DFT results

[SevenNet-0 (machine-learned potential)] RbLiSO (P3m1): elastic constant C11 = 32.33 GPa, elastic constant C12 = 33.27 GPa, elastic constant C13 = 17.16 GPa, elastic constant C33 = 44.13 GPa, elastic constant C44 = -22.10 GPa
[PBE+D3(BJ)] NiO2 (R-3m): elastic constant C11 = 302.6 GPa, elastic constant C12 = 68.35 GPa, elastic constant C13 = 8.86 GPa, elastic constant C33 = 33.71 GPa, elastic constant C44 = -4.12 GPa
[EAM (force field)] TiCoAl2 (I4/mmm) (remark: doubtful: it relaxed to a cell whose proportions differ from the given one's by over 8%): elastic constant C11 = 156.6 GPa, elastic constant C12 = 17.48 GPa, elastic constant C13 = 79.10 GPa, elastic constant C33 = 180.9 GPa, elastic constant C44 = 38.08 GPa
[PET-OMat-S (machine-learned potential)] InBN2 (R3m) (remark: doubtful: the cell is unstable against strain in DFT): elastic constant C11 = -169.0 GPa, elastic constant C12 = 491.3 GPa, elastic constant C13 = 103.5 GPa, elastic constant C33 = 488.9 GPa, elastic constant C44 = 47.74 GPa
[SevenNet-l3i5 (machine-learned potential)] AgCuIn (P3m1): elastic constant C11 = 89.56 GPa, elastic constant C12 = 106.4 GPa, elastic constant C13 = 78.89 GPa, elastic constant C33 = 95.57 GPa, elastic constant C44 = -33.15 GPa
[PBEsol] ZnAl (Pm-3m) (remark: doubtful: the cell is unstable against strain in DFT): elastic constant C11 = 46.44 GPa, elastic constant C12 = 87.32 GPa, elastic constant C44 = 22.65 GPa
[MACE-MPA-0 (machine-learned potential)] ZnSiN2 (R-3m): elastic constant C11 = 422.2 GPa, elastic constant C12 = 116.6 GPa, elastic constant C13 = 46.56 GPa, elastic constant C33 = 324.6 GPa, elastic constant C44 = -13.52 GPa
[PET-OMat-S (machine-learned potential)] BaZrS3 (P63/mmc) (remark: doubtful: the cell is unstable against strain in DFT): elastic constant C11 = 74.13 GPa, elastic constant C12 = 31.12 GPa, elastic constant C13 = 13.32 GPa, elastic constant C33 = 93.92 GPa, elastic constant C44 = -9.65 GPa
[PET-OMat-S (machine-learned potential)] cubic Ag2O (Pn-3m): elastic constant C11 = 69.49 GPa, elastic constant C12 = 74.29 GPa, elastic constant C44 = 3.53 GPa
[SevenNet-0+D3(BJ) (machine-learned potential)] ZnSnO2 (P4mm) (remark: doubtful: it relaxed to a cell whose proportions differ from the given one's by over 8%): elastic constant C11 = 82.09 GPa, elastic constant C12 = 61.21 GPa, elastic constant C13 = 8.38 GPa, elastic constant C33 = 34.28 GPa, elastic constant C44 = -3.62 GPa
[PET-OMat-S (machine-learned potential)] AuCuNiSn (F-43m): elastic constant C11 = 90.17 GPa, elastic constant C12 = 123.8 GPa, elastic constant C44 = 21.38 GPa
[MACE-MPA-0 (machine-learned potential)] CuGaO2 (P63/mmc), on the lattice of CuInO2: elastic constant C11 = 30.78 GPa, elastic constant C12 = 56.86 GPa, elastic constant C13 = 23.83 GPa, elastic constant C33 = 222.5 GPa, elastic constant C44 = 33.94 GPa
[PBEsol] Ba2LaTaO6 (R-3) (remark: doubtful: the cell is unstable against strain in DFT): elastic constant C11 = 160.6 GPa, elastic constant C12 = 162.2 GPa, elastic constant C13 = 92.42 GPa, elastic constant C33 = 176.0 GPa, elastic constant C44 = -25.90 GPa
[r2SCAN+D4] LiBiO2 (P4mm) (remark: doubtful: the cell is unstable against strain in DFT): elastic constant C11 = 120.6 GPa, elastic constant C12 = 130.9 GPa, elastic constant C13 = 14.36 GPa, elastic constant C33 = 44.20 GPa, elastic constant C44 = 9.14 GPa
[rev-vdW-DF2] MgSnS2 (P4mm) (remark: doubtful: the cell is unstable against strain in DFT): elastic constant C11 = 11.49 GPa, elastic constant C12 = 142.9 GPa, elastic constant C13 = 4.74 GPa, elastic constant C33 = 23.87 GPa, elastic constant C44 = 0.96 GPa
[PET-OMat-S (machine-learned potential)] Ni2CuAl (P3m1): elastic constant C11 = 284.3 GPa, elastic constant C12 = 128.1 GPa, elastic constant C13 = 84.19 GPa, elastic constant C33 = 324.0 GPa, elastic constant C44 = 35.02 GPa
[PET-OMAD-S (machine-learned potential)] AgF (Fm-3m), on the lattice of NaF: elastic constant C11 = 218.2 GPa, elastic constant C12 = 121.0 GPa, elastic constant C44 = -25.31 GPa
[PBEsol] LaScO3 (P3m1) (remark: doubtful: the cell is unstable against strain in DFT): elastic constant C11 = 201.1 GPa, elastic constant C12 = 158.2 GPa, elastic constant C13 = 83.53 GPa, elastic constant C33 = 142.2 GPa, elastic constant C44 = 66.85 GPa
[PBEsol] B2 RuTa (Pm-3m) (remark: doubtful: the cell is unstable against strain in DFT): elastic constant C11 = 142.3 GPa, elastic constant C12 = 340.8 GPa, elastic constant C44 = 91.72 GPa
[PET-OMAD-S (machine-learned potential)] PbCdTe2 (P3m1): elastic constant C11 = 38.12 GPa, elastic constant C12 = 21.20 GPa, elastic constant C13 = 22.64 GPa, elastic constant C33 = 43.08 GPa, elastic constant C44 = -13.48 GPa
[PBE] ZrS2 (Fm-3m): elastic constant C11 = 210.6 GPa, elastic constant C12 = 50.59 GPa, elastic constant C44 = -3.84 GPa
[LDA] SrCdO2 (R-3m): elastic constant C11 = 200.1 GPa, elastic constant C12 = 106.7 GPa, elastic constant C13 = 90.09 GPa, elastic constant C33 = 181.3 GPa, elastic constant C44 = 48.76 GPa
[PBEsol] Ti (Im-3m) (remark: doubtful: the cell is unstable against strain in DFT): elastic constant C11 = 101.3 GPa, elastic constant C12 = 119.6 GPa, elastic constant C44 = 40.45 GPa
[SevenNet-l3i5 (machine-learned potential)] Pt2Sb (P4/nmm): elastic constant C11 = 139.2 GPa, elastic constant C12 = 124.9 GPa, elastic constant C13 = 132.7 GPa, elastic constant C33 = 230.2 GPa, elastic constant C44 = -13.49 GPa